{"compound": "ThCo2Sn2", "space_group": "P4/nmm", "method": "r2SCAN meta-GGA", "number of electrons in occupied 6d states per Th atom": 2.8, "centroid of the occupied Th 6d PDOS (E_F = 0) [eV]": -2.53, "number of electrons in occupied 5f states per Th atom": 0.5, "centroid of the occupied Th 5f PDOS (E_F = 0) [eV]": -1.35, "number of electrons in occupied 3d states per Co atom": 7.9, "centroid of the occupied Co 3d PDOS (E_F = 0) [eV]": -1.80}